r²SCAN predicts that a neutral Hf-on-Sb antisite in HfTiSb (P4/nmm) (24-atom cell, from the pure elements) has a defect formation energy of 3.8 eV.
optPBE-vdW predicts that a neutral Ba vacancy (VBa) in Ba₃Bi₄O₁₂ (Im3̄, No. 204) (38-atom cell, from the pure elements) (remark: doubtful: it includes the strain energy of another functional's geometry) has a defect formation energy of 7.9 eV.